ordered Mg0.8Zn0.2Se (space group R3m, No. 160) | r2SCAN+rVV10 | shallow-donor binding energy in the hydrogenic effective-mass approximation 59.3 meV | effective Bohr radius of a hydrogenic donor 16.8 Å | static dielectric constant for point-charge screening 7.2
ordered Cd0.25Zn0.75Se (space group P-43m, No. 215) | r2SCAN+rVV10 | shallow-donor binding energy in the hydrogenic effective-mass approximation 18.4 meV | effective Bohr radius of a hydrogenic donor 40.9 Å | static dielectric constant for point-charge screening 9.6
BaGa2SiSe6 (space group P1, No. 1) | r²SCAN | shallow-donor binding energy in the hydrogenic effective-mass approximation 73.0 meV | effective Bohr radius of a hydrogenic donor 7.7 Å | static dielectric constant for point-charge screening 13.3
AgZn2InS4 (space group I-42m, No. 121) | r²SCAN | shallow-donor binding energy in the hydrogenic effective-mass approximation 30.2 meV | effective Bohr radius of a hydrogenic donor 26.0 Å | static dielectric constant for point-charge screening 9.1
In2TeS4 (space group I4/m, No. 87) | r2SCAN+rVV10 | shallow-donor binding energy in the hydrogenic effective-mass approximation 18.3 meV | effective Bohr radius of a hydrogenic donor 24.4 Å | static dielectric constant for point-charge screening 16.1
La2S3 (space group Pnma, No. 62) | r2SCAN+rVV10 | shallow-donor binding energy in the hydrogenic effective-mass approximation 23.6 meV | effective Bohr radius of a hydrogenic donor 16.33 Å | static dielectric constant for point-charge screening 18.5
Ga2TeSe2 (space group Cc, No. 9) | r2SCAN+rVV10 | shallow-donor binding energy in the hydrogenic effective-mass approximation 13.1 meV | effective Bohr radius of a hydrogenic donor 44.5 Å | static dielectric constant for point-charge screening 12.3
ZnAl2Se4 (space group Fd-3m) | r2SCAN+rVV10 | shallow-donor binding energy in the hydrogenic effective-mass approximation 52.5 meV | effective Bohr radius of a hydrogenic donor 11.6 Å | static dielectric constant for point-charge screening 11.7
ordered Ga0.25Al0.75P (space group P-43m, No. 215) | r²SCAN | shallow-donor binding energy in the hydrogenic effective-mass approximation 91.9 meV | effective Bohr radius of a hydrogenic donor 7.8 Å | static dielectric constant for point-charge screening 10.0
ordered ZnTe0.2Se0.8 (space group I-4m2, No. 119) | r2SCAN+rVV10 | shallow-donor binding energy in the hydrogenic effective-mass approximation 19.1 meV | effective Bohr radius of a hydrogenic donor 39.2 Å | static dielectric constant for point-charge screening 9.6
MgGeO3 (space group Pbca, No. 61) | r²SCAN | shallow-donor binding energy in the hydrogenic effective-mass approximation 119.4 meV | effective Bohr radius of a hydrogenic donor 7.9 Å | static dielectric constant for point-charge screening 7.8
ordered ZnSe0.875S0.125 (space group F-43m, No. 216) | r²SCAN | shallow-donor binding energy in the hydrogenic effective-mass approximation 22.3 meV | effective Bohr radius of a hydrogenic donor 34.3 Å | static dielectric constant for point-charge screening 9.4